Simulation summary

Crystal & Symmetry & Case & Functional & Theoretical band gap [eV] \\
\hline
ZrGeO$_{4}$ (zirconium germanate) & Cmmm, orthorhombic & +1.5% (001) biaxial strain & revTPSS & 1.52 \\